Simulation summary

| compound | space group | case | method | remark | electron affinity [eV] |
|---|---|---|---|---|---|
| WTe2 | #187 | freestanding sheet, 3-layer | r²SCAN+rVV10 | doubtful | 3.78 |
| scheelite YNbO4 | - | (001) facet, 13.6-Å-thick slab | LDA | - | 3.78 |
| Hf2SnS5Se | - | sheet | PBEsol | - | 5.49 |
| RbLiBr2 | #71 | (100) facet, 6.4-Å-thick slab | r2SCAN | - | 1.52 |
| Ga4BAs3Sb2 | #160 | (11-20) facet, 6.0-Å-thick slab | r2SCAN | - | 4.83 |
| LaTiO3 | #12 | (001) facet, 11.7-Å-thick slab | AM05 | - | 1.35 |
| Cs2CaCd2S4 | #12 | (010) facet, 8.4-Å-thick slab | HSE06 | - | 2.37 |
| AgInSTe | Cc | (010) surface, 8.6 Å film | PBEsol | - | 4.35 |